Calculated properties

LAK on r2SCAN geometries predicts that an H atom (of a hydroxyl; nearest O at 0.988 and 1.91 Å; its O has Zn at 2.01 Å (which has 4 O), Zn at 2.10 Å (4 O), Zn at 2.19 Å (4 O)) at interstitial H (charge -1; as a hydroxyl; nearest metals Zn at 2.4 Å, Zn at 2.5 Å, Zn at 2.6 Å, In at 3.1 Å and Ga at 3.3 Å) in amorphous InGaZnO4 of low density (5.24 g/cm³) (remark: such values missed their lab check, which had only other elements; a learned potential made the glass; metals trap two of the electrons, and in HSE06 such forms are almost never as stable as charge +1; includes a lasting rearrangement of the glass) has a ²H C_Q of 0.229 MHz and a quadrupole asymmetry parameter η of 0.06.